compound	space group	case	theory	remark	result
Hf2Nb2CN3	P4/mmm	neutral N vacancy (next to 4 Hf and 2 Nb), 32-atom host supercell	r2SCAN meta-GGA	-	density of states within about 0.4 eV of the Fermi level 0.373 states/eV per atom
InGaSb2	P4/mmm	-	LAK	doubtful: it includes the strain energy of another functional's geometry	energy of mixing from InSb and GaSb in the Fm-3m structure 33.23 meV/atom